DFT results

When a surface Ti atom (bonded to 5 O, and to Cl of the adsorbate; 1.6 Å below the adsorbate-free surface's top heavy atom; one of 2 alike) beside intact adsorbed Si(nPr)Cl3 on anatase TiO2(001) hydroxylated to 4.7 terminal OH groups/nm² (coverage 0.78 × 10¹⁴ cm⁻²) is calculated with HSE06 ΔSCF on r2SCAN+rVV10 geometries (remark: its lab check passed, but had no case like this; the real surface's full reconstruction is left out; its calibration, in a metal, may not carry over; less sure for a transition metal in a compound), the Ti 2p3/2 binding energy (referenced to the vacuum level of the adsorbate-free surface, calibrated to one measured line) is 463.73 eV.